Computed values

1. Zr3Cu4Ge2 [P-62m], (21-31) surface: DFT (r2SCAN) E_surf 1.9 J/m²
2. Mg8Cd7ZnTe4Se12 [P1], (210) surface: DFT (r2SCAN) E_surf 0.4 J/m²
3. ZrRuH₃ [Pm3̄m], (110) surface plane: r²SCAN+rVV10 (remark: perhaps lowered by a distortion) E_surf 0.3 J/m²
4. Sc2RuAu [Fm-3m], (111) surface: r²SCAN+rVV10 E_surf 1.8 J/m²
5. Zr2Ge [I4/mcm], (101) surface: DFT (r2SCAN) E_surf 2.0 J/m²
6. BaAg₂Te₂ [Pnma], (101) surface plane: DFT (r2SCAN) E_surf 0.4 J/m²
7. Ge₂VO₆ [C2/c], (110) surface plane: DFT (r2SCAN) E_surf 0.6 J/m²
8. Li3PdCu3 [P63/m], (41-50) surface: DFT (r2SCAN) E_surf 0.9 J/m²